First-principles data

ωB97M-V//ωB97X-D3(BJ) run on the gas-phase dissociative electron attachment e⁻ + WCl5(NiPr2) → WCl4(NiPr2) + Cl⁻ (remark: not checked against measurements; far from the other functionals) finished: thermochemical threshold energy at 0 K = -1.95 eV
G0W0@ωB97X-D3(BJ)//ωB97X-D3(BJ) run on gaseous Rh(iPr-amd)(C2H4), name: (N,N'-diisopropylacetamidinato)(ethylene)rhodium (remark: not checked against measurements) finished: binding energy of occupied level 13 (counted from the highest, with levels of like energy grouped) = 13.6 eV, binding energy of occupied level 14 (counted from the highest, with levels of like energy grouped) = 13.6 eV, binding energy of occupied level 15 (counted from the highest, with levels of like energy grouped) = 14.2 eV, binding energy of occupied level 16 (counted from the highest, with levels of like energy grouped) = 14.2 eV, binding energy of occupied level 17 (counted from the highest, with levels of like energy grouped) = 14.6 eV, binding energy of occupied level 18 (counted from the highest, with levels of like energy grouped) = 15.1 eV
r²SCAN+rVV10 run on hydroxylated monoclinic HfO2(001), with 7.6 bridging OH per nm², etch step *Hf + *OH + HF(g) + NH3(g) → *Hf-F + H2O(g) + NH3(g) (HF turning OH into H2O, with NH3 as the proton's relay), 1.06 nm² cell (remark: not checked against measurements; a better way to the gas may need less; the product is barely a minimum) finished: desorption energy of both gaseous products = 2.16 eV
HSE06 + one-dimensional multiphonon theory run on 4H-SiC, substitutional Mg on the Si site neighboring substitutional B on the Si site, kk configuration on Si sites, total magnetic moment 1 μ_B for q = -2 and 0 μ_B for q = -3, metastable configuration for q = -3 (remark: the pair isn't bound at some charges; from an extrapolated curve; other routes probably dominate; such values missed their lab check badly, and real capture can be far faster) finished: direct multiphonon capture cross-section at 300 K (hole capture at charge -3) = 3.6e-22 cm², direct multiphonon capture cross-section at 150 K (hole capture at charge -3) = 4.4e-22 cm², direct multiphonon capture cross-section at 450 K (hole capture at charge -3) = 6.6e-22 cm², direct multiphonon capture coefficient at 300 K (hole capture at charge -3) = 3.3e-15 cm³/s, activation energy of the capture cross-section near 300 K (hole capture at charge -3) = 0.02 eV
r²SCAN run on cubic BAs (F4̄3m), biaxial tension, ε_xx = ε_yy, σ_zz = 0, z ⊥ (110) (remark: not checked against measurements) finished: ideal biaxial strength (first peak of the true stress) = 27.2 GPa, engineering biaxial strain at the peak stress = 16 %, ratio of the ideal strength to the biaxial modulus = 0.075
DD-PBE0 on HSE06 geometries run on 2H-AlN, substitutional Na on the Al site, charge 0, spin 1, about Cs symmetry, nucleus: Al with 4 N at 1.87 to 1.88 Å, 1.88 Å from the atom with the most spin, mean of 2 alike finished: quadrupole coupling eQVzz/h of ²⁷Al = 3.89 MHz, net spin on the atom (in its Voronoi cell) = -0.003 electrons
GGA-PBEsol run on Ge diffusion along the symmetric tilt grain boundary of hcp Ru with boundary plane (112̄1) and tilt axis [11̄00] (remark: the same calculation in r2SCAN missed its lab check) finished: energy of the substitutional Ge above the most stable state of Ge there = 0.00 eV, energy of the pair of substitutional Ge and a vacancy on Ru sites above the most stable state of Ge there = 1.78 eV
HSE06 run on missing Si atom near the SiO₂/4H-SiC(112̄0) interface, site coordinated to 4 C in the 4H-SiC layer, at a distance of 3.8 Å from interface 1 (remark: one site in one model; the defect moves or rebonds away from this site; this method missed its lab check; includes rebonding) finished: vertical level above valence band of 4H-SiC (charge 0 to -1) = 3.12 eV, relaxation energy after the vertical transition (charge 0 to -1) = 0.95 eV, vertical level above valence band of 4H-SiC (charge -1 to 0) = 1.07 eV, relaxation energy after the vertical transition (charge -1 to 0) = 1.10 eV, mass-weighted displacement ΔQ between the charge states (0/-1) = 9.6 amu^½ Å
RPBE//r²SCAN+rVV10 run on α-cristobalite SiO2(101) with 4.9 single silanols per nm², etch step (*O)3Si(SH) + HF(g) + H2O(g) → (*O)3SiF + H2O(g) + H2S(g) (HF replacing SH, with H2O as the proton's relay), 1.63 nm² cell (remark: r2SCAN+rVV10 missed its lab check on barriers) finished: activation barrier (from the adsorbed state) = 1.44 eV
HSE06 on r²SCAN geometries run on amorphous oxide of Ga and Zn in the atomic ratio 1:2, O atom (bonded to 1 Ga and 2 Zn; 3.30 Å from the defect) at an O vacancy (charge 0; the missing O was bonded to 1 Ga and 3 Zn; nearest metals Zn at 1.6 Å, Zn at 1.7 Å, Ga at 1.8 Å, Zn at 2.3 Å and Zn at 3.5 Å) (remark: such values missed their lab check; a learned potential made the glass) finished: quadrupole coupling C_Q of ¹⁷O = 5.81 MHz
HSE06 run on ZB GaAs, As vacancy neighboring substitutional B on the Ga site, net spin moment: 0 μB for charge +1, 1 μB for charge 0, metastable defect configuration for charge 0 (remark: such values missed their lab check) finished: emission width at 0 K (electron capture at charge +1) = 0.12 eV, emission width at 0 K (hole capture at charge 0) = 0.17 eV
ωB97M-V//ωB97X-D3(BJ) run on Pt(CH₃)₂(CO)₂ + SiH₃N(CH₃)₂ → Pt(N(CH₃)₂)(CH₃)(CO)₂ + SiH₃CH₃ (ligand exchange, gas phase) (remark: not checked against measurements) finished: activation enthalpy at 298 K (from separated reactants, singlet path) = 180.8 kJ/mol
r²SCAN+rVV10 run on perovskite-phase SrZrO₃ with 1 bismuth and 1 lithium co-substituted for strontium in every 8 formula units, most stable configuration found, stress-free, Pm symmetry, pseudocubic setting (a ≤ b ≤ c) (remark: not checked against measurements; another form of the cell is lower in this method) finished: lattice constant a = 4.070 Å, lattice constant b = 4.087 Å, lattice constant c = 4.092 Å, volume per formula unit = 68.05 Å³, mean bond angle at the anions that join octahedra = 152.7 degrees, largest deviation of a cell angle from 90° = 0.8 degrees
r²SCAN + transition-state theory run on chlorine incorporated in place of oxygen in an amorphous In-Ga-O network (In-to-Ga ratio of 3 to 1), site mean (remark: a learned potential made the glass; not checked against measurements; a lower hop is often missed; one hop doesn't show how mobile it is) finished: log10 of the lowest-barrier hop's rate per second (charge +1, Cl moves to another place, at 100 °C) = -4.7, log10 of the lowest-barrier hop's rate per second (charge +1, Cl moves to another place, at 250 °C) = 0.3, log10 of the lowest-barrier hop's rate per second (charge +1, Cl moves to another place, at 400 °C) = 3.1
r²SCAN run on diamond cubic Si (Fd-3m), Se on Si's site next to interstitial Cl, net spin 0 μB at charge +1 and 1 μB at charge 0 (remark: it has rearranged away from the named sites; depends on the cell's size; such barriers missed their lab check, and real ones can be far lower) finished: classical capture barrier from the configuration-coordinate curves (electron capture at charge +1) = 0.03 eV, Marcus capture barrier (electron capture at charge +1) = 0.02 eV
ωB97M-V/SMD//B3LYP-D4 run on aqueous Si-Si bond oxidation by H₂O₂ with added HF in the SiHF₂-SiH₃ cluster used to model silicon, +3 explicit H2O, [preassociated etchant] = 1 M, stepwise oxidation (remark: this method missed its lab check) finished: Gibbs energy barrier at 25 °C (largest rise from the reactants or any minimum reached first) = 58.2 kJ/mol, log10 of the Eyring rate per bond in s⁻¹ (25 °C, 1 mol/L of preassociated etchant) = 2.6
RPBE//r²SCAN+rVV10 run on Br-substituted anatase TiO₂(001), with 5.5 O/nm² of the initially bare surface replaced by 2 Br per O, reaction O(surface) + 2 HBr(g) → 2 Br(surface) + H2O(g), 1.28 nm² supercell (remark: not checked against measurements; a rebuilt layer, which a real surface needn't reach; the starting surface has a lower form) finished: mean reaction energy (from zero up to this coverage) = -0.88 eV, mean reaction energy (from 3.1 per nm² up to this coverage) = -0.47 eV
GGA-PBEsol run on single N atom adsorbed on W(100) (remark: not checked against measurements) finished: adsorption energy from the free atom (negative if bound) = -7.929 eV
r²SCAN run on hexagonal V₂AlC (vanadium aluminum carbide) (P6₃/mmc), vacancy-mediated In diffusion, occupying the Al lattice site, associated with a missing Al atom (remark: not checked against measurements) finished: solute-vacancy binding energy (positive if they attract) = 0.19 eV
r²SCAN+rVV10 + harmonic transition-state theory on rescaled r²SCAN geometries and vibrations run on Pd (Fm-3m), Br migration by the interstitial mechanism, under 1 bar each of HBr and H2, as if the solution stayed dilute and no compound formed (remark: not checked against measurements; run without spin, though r2SCAN would give the crystal moments; the small cell strains the interstitial, raising its energy; the small cell strains the saddle, raising its energy; the barrier differs much at the rougher settings that chose the path) finished: log10 of the permeability in atoms/(m s) (100 °C) = -49.0, log10 of the permeability in atoms/(m s) (400 °C) = -19.3, log10 of the permeability in atoms/(m s) (800 °C) = -5.5
CCSD(T)//ωB97X-D3(BJ) run on metathesis reaction RuH₃Cl + SiH₄ → RuH₄ + SiH₃Cl in the gas phase (remark: not checked against measurements; a species has a lower, rearranged form; a species is a high-lying singlet, not what would really form) finished: reaction enthalpy at 298 K = -22.8 kJ/mol
GGA-PBEsol run on β-Si₃N₄(0001) with no adsorbed species, band of the C-C stretch of CH3 bonded to C (mixed with the N-C stretch of CH2 bonded to C and N; the 3rd highest in wavenumber of 3 such; one mode per cell) at the reacting site after the step Hf(NEtMe)4 → Hf(NEtMe)3* + NEtMe*, 1.5 nm² surface cell (remark: the product may have lower forms) finished: mean length of the stretching bonds = 1.523 Å
transition-state theory on rev-vdW-DF2//r²SCAN+rVV10 run on hydroxylated α-Al₂O₃(0001) surface (15.3 bridging OH nm⁻²), reaction O-H* + VOCl3 → O-VOCl2* + HCl (first ligand exchange), 1.37 nm² supercell (remark: r2SCAN+rVV10 missed its lab check on barriers; a higher saddle may lie on the way; the products lie above the transition state; the saddle covers only a later part of the step) finished: log10 of the rate constant of crossing the barrier in s⁻¹ (from the start of the path, 100 °C) = 9.7, log10 of the rate constant of crossing the barrier in s⁻¹ (from the start of the path, 200 °C) = 10.4, log10 of the rate constant of crossing the barrier in s⁻¹ (from the start of the path, 300 °C) = 10.9, log10 of the rate constant of crossing the barrier in s⁻¹ (from the start of the path, 400 °C) = 11.2
r²SCAN+rVV10//rev-vdW-DF2 run on OH* → H* + O* on Si/Ti-terminated Ti₅Si₃(0001) (remark: not checked against measurements; run without spin, with rev-vdW-DF2's change with spin added; the program warned about an electronic state; an adsorbed atom has sunk below the surface) finished: reaction energy (each species adsorbed separately) = -2.52 eV
r²SCAN run on cubic Y₂O₃ (Ia3̄), substitutional Hf on the Y site neighboring substitutional Ge on the Y site, lowest-energy structure taken separately for each charge (remark: not checked against measurements) finished: lowest principal value of the elastic dipole (positive if it expands the crystal) (charge 0) = -8.7 eV, middle principal value of the elastic dipole (positive if it expands the crystal) (charge 0) = -2.4 eV, highest principal value of the elastic dipole (positive if it expands the crystal) (charge 0) = -0.9 eV
r²SCAN run on interstitial Ni atom in phosphosilicate glass with P/Si ratio 1/8, q = 0, ensemble mean over amorphous models, lowest-energy site in each (remark: this method missed its lab check; the glass is a bond-switching model) finished: distance from Ni to its nearest atom = 1.84 Å
r²SCAN run on tetragonal CuAl₂ intermetallic (I4/mcm), C16 phase, pure shear stress on the (110) plane in the [11̄1] direction finished: strain energy (at 18.4% shear strain) = 62.5 meV/atom, strain energy (at 19.2% shear strain) = 67.9 meV/atom, strain energy (at 21% shear strain) = 78.4 meV/atom, strain energy (at 22.8% shear strain) = 88.7 meV/atom, strain energy (at 24.5% shear strain) = 99.1 meV/atom
r²SCAN+rVV10 run on clean (001) surface of Si₀.₅Ge₀.₅, 2×1-reconstructed, gain peak (mostly the symmetric B-H stretch of BH2 bonded to Si) in the infrared difference spectrum (after less before, reacting groups only, field normal to the surface, 20 cm-1 line width) of the step BH3(g) → BH2* + H* (at the two atoms of one dimer (bare Si and bare Si)), 2.5 nm² surface cell (remark: not checked against measurements; the product may have lower forms) finished: infrared intensity gained (per cell, as that of one line of the same height) = 27 km/mol
harmonic transition-state theory on RPBE//rev-vdW-DF2 run on bond scission of adsorbed CHCCHCHCHCCH that gives CHCCHCHCHCC* and H* on rhodium (100) finished: log10 of the forward rate constant in s⁻¹ (200 °C) = 4.5, log10 of the forward rate constant in s⁻¹ (300 °C) = 6.0, log10 of the forward rate constant in s⁻¹ (400 °C) = 7.2, log10 of the backward rate constant in s⁻¹ (300 °C, per site at unit coverages) = 7.3
PBE0-D3(BJ)//ωB97X-D3(BJ) run on gas-phase reaction Mo(cyclo[CH2CHCHCHCHCHCH])(CO)2 + Si(NH2)(OSiH3)3 → MoH(NHSi(OSiH3)3)(cyclo[CH2CHCHCHCHCHCH])(CO)2, second reactant: a molecular model of an amino group on oxide; surface modeled: silicon oxynitride (remark: not checked against measurements; a species has a lower, rearranged form; the path may end in a higher isomer of the product) finished: reaction enthalpy at 298 K = -51.3 kJ/mol
rev-vdW-DF2 run on reaction Hf(cyclo[CCHCHCHCH])(Cp)* → Hf(Cp)* + cyclo[CCHCHCHCH]* on Si-terminated HfSi(210) (axes b < c < a) (remark: this method missed its lab check) finished: activation barrier from the adsorbed reactant = 0.94 eV
r²SCAN run on amorphous In-Ga-Zn oxide (In:Ga:Zn = 10:1:1), In atom (bonded to 5 O; 3.56 Å from the defect) at an O vacancy holding one H (charge +1; as H on metal; the missing O was bonded to 3 In and 1 Ga; nearest metals Ga at 1.9 Å, In at 2.3 Å, In at 2.5 Å, In at 2.8 Å and In at 3.5 Å) (remark: not checked against measurements; a learned potential made the glass; without the cell's charged background, about 0.2 eV higher per unit of positive charge; with the core hole its sign may differ) finished: initial-state In 1s binding-energy shift (relative to its element's mean in the defect-free film) = -0.02 eV, initial-state In 1s binding-energy shift (relative to the same atom without the defect) = 0.05 eV